- SrPtSb [P6̄m2], +1.5% (0001) biaxial strain, out-of-plane dimension fixed: PET-OMat-S (machine-learned potential) energy relative to the unstrained cell 7.788 meV/atom, mean in-plane stress, positive in tension 2.926 GPa
- Sn4Ge3C [P-43m], -1.2% uniaxial strain along [111]: CHGNet 0.3.0 (machine-learned potential) energy relative to the unstrained cell 0.254 meV/atom, uniaxial stress, positive in tension -0.220 GPa
- Hf₂TiNbN₄ [Cmmm], ε_biax = +1% in the (001) plane: SevenNet-0 (machine-learned potential) energy relative to the unstrained cell 2.700 meV/atom, mean in-plane stress, positive in tension 3.889 GPa
- SrCu2O2 [I41/amd], -2% biaxial strain in the (110) plane: PET-OMat-S (machine-learned potential) energy relative to the unstrained cell 5.182 meV/atom, mean in-plane stress, positive in tension -2.773 GPa
- tungsten trioxide [Cmcm], strained +4.5% in shear between [001] and [100]: DFT (LDA) energy relative to the unstrained cell 5.886 meV/atom, shear stress 3.104 GPa
- yttrium orthoaluminate [R32], under uniaxial strain of -3% in the [0001] direction: SCAN energy relative to the unstrained cell 5.648 meV/atom, uniaxial stress, positive in tension -5.291 GPa
- WSeTe [P-6m2], +2% biaxial strain in the (0001) plane: PBE+D3(BJ) energy relative to the unstrained cell 10.20 meV/atom, mean in-plane stress, positive in tension 3.645 GPa
- lithium bromide, free-standing 2D crystal, strained +0.8% along both in-plane axes: DFT (PBEsol) energy relative to the unstrained cell 0.445 meV/atom, mean in-plane stress, positive in tension 0.240 N/m
- TaNbMoP3 [R3], -0.8% biaxial strain in the (10-10) plane: SevenNet-0 (machine-learned potential) energy relative to the unstrained cell 1.892 meV/atom, mean in-plane stress, positive in tension -2.373 GPa
- γ-GaSe [R3m], +1% biaxial strain in the (0001) plane: PBE+D3(BJ) energy relative to the unstrained cell 1.453 meV/atom, mean in-plane stress, positive in tension 1.060 GPa
- Ga₇AlP₃As₅ [Cm], +1.6% (001) biaxial strain, out-of-plane dimension fixed: GFN1-xTB (tight binding) energy relative to the unstrained cell 5.097 meV/atom, mean in-plane stress, positive in tension 2.131 GPa
- ordered Cd₀.₅Hg₀.₅Se [R3m], -3% (0001) biaxial strain, out-of-plane dimension fixed: DFT (PBEsol) energy relative to the unstrained cell 21.03 meV/atom, mean in-plane stress, positive in tension -4.048 GPa
- ordered Ge₀.₅Si₂.₅N₄ [R3̄m], +2.4% (0001) biaxial strain, out-of-plane dimension fixed: GFN1-xTB (tight binding) energy relative to the unstrained cell 18.41 meV/atom, mean in-plane stress, positive in tension 12.62 GPa
- BaFe₂S₃ [Cmcm], under uniaxial strain of -1.5% in the [100] direction: PET-MAD-S 1.6 (machine-learned potential) energy relative to the unstrained cell 0.947 meV/atom, uniaxial stress, positive in tension -1.022 GPa
- Ba2ZrTiO6 [P4mm], -2.4% biaxial strain in the (001) plane: DFT (PBE) energy relative to the unstrained cell 12.02 meV/atom, mean in-plane stress, positive in tension -5.274 GPa
- Pt₃Zn₃Sn₂ [Pmm2], under uniaxial strain of -2% in the [100] direction: MACE-MPA-0 (machine-learned potential) energy relative to the unstrained cell 0.688 meV/atom, uniaxial stress, positive in tension -0.615 GPa
- Sr₃Ti₂HfO₉ [P4/mmm], ε_biax = +0.75% in the (001) plane: PET-OMat-S (machine-learned potential) energy relative to the unstrained cell 1.617 meV/atom, mean in-plane stress, positive in tension 2.596 GPa
- zinc telluride, ε_biax = +2.4% in the (001) plane: DFT (r2SCAN) energy relative to the unstrained cell 6.640 meV/atom, mean in-plane stress, positive in tension 1.508 GPa
- ordered Hf₀.₆Zr₀.₄N [R3̄m], ε_biax = -2% in the (0001) plane: PET-MAD-S 1.6 (machine-learned potential) energy relative to the unstrained cell 10.68 meV/atom, mean in-plane stress, positive in tension -7.299 GPa
- HfTa₂NbC₄ [Cm], ε_biax = -0.75% in the (001) plane: PET-MAD-S 1.6 (machine-learned potential) energy relative to the unstrained cell 2.136 meV/atom, mean in-plane stress, positive in tension -3.994 GPa
- Sb₂SSeTe [R3m], ε_biax = +1.5% in the (0001) plane: PBE+D3(BJ) energy relative to the unstrained cell 3.208 meV/atom, mean in-plane stress, positive in tension 1.278 GPa
- CoPt₂NiSi₄ [Pm], ε_biax = -3% in the (010) plane: MACE-MPA-0 (machine-learned potential) energy relative to the unstrained cell 16.57 meV/atom, mean in-plane stress, positive in tension -6.822 GPa
- molybdenum diselenide, free-standing 2D crystal, strained -1.5% along both in-plane axes: PET-OMAD-S (machine-learned potential) energy relative to the unstrained cell 6.467 meV/atom, mean in-plane stress, positive in tension -2.332 N/m
- AgScSe₂ [I4₁/amd], under uniaxial strain of +2% in the [110] direction, other dimensions fixed: MACE-MPA-0 (machine-learned potential) energy relative to the unstrained cell 2.614 meV/atom, uniaxial stress, positive in tension 1.810 GPa
- Ta₃AlC₂ MAX phase, under uniaxial strain of +3% in the [0001] direction, other dimensions fixed: DFT (LDA) (remark: doubtful) energy relative to the unstrained cell 13.68 meV/atom
- roquesite (copper indium sulfide), ε_biax = -2% in the (100) plane: DFT (PBE) energy relative to the unstrained cell 4.097 meV/atom, mean in-plane stress, positive in tension -1.465 GPa
- Ag2CuSn [Pm], -1.2% biaxial strain in the (001) plane: SevenNet-0 (machine-learned potential) energy relative to the unstrained cell 0.942 meV/atom, mean in-plane stress, positive in tension -0.697 GPa
- ordered Sc₀.₅Al₀.₅N [P3m1], ε_biax = +1.5% in the (0001) plane: PET-OMAD-S (machine-learned potential) energy relative to the unstrained cell 3.304 meV/atom, mean in-plane stress, positive in tension 2.489 GPa
- In₂AlSbAs₂ [P3m1], ε_biax = +1.6% in the (0001) plane: DFT (PBEsol) energy relative to the unstrained cell 4.736 meV/atom, mean in-plane stress, positive in tension 1.646 GPa
- barium zirconate [I4/mcm], under uniaxial strain of -1% in the [001] direction: SevenNet-0 (machine-learned potential) (remark: doubtful) energy relative to the unstrained cell 1.196 meV/atom, uniaxial stress, positive in tension -2.545 GPa
- coesite (silica) [C2/c], -4.5% (001) biaxial strain, out-of-plane dimension fixed: non-SCC DFTB (tight binding) energy relative to the unstrained cell 32.10 meV/atom, mean in-plane stress, positive in tension -11.63 GPa
- LiTl₂InF₆ [Fm3̄m], under uniaxial strain of -1% in the [001] direction: vdW-DF2 energy relative to the unstrained cell 0.128 meV/atom, uniaxial stress, positive in tension -0.225 GPa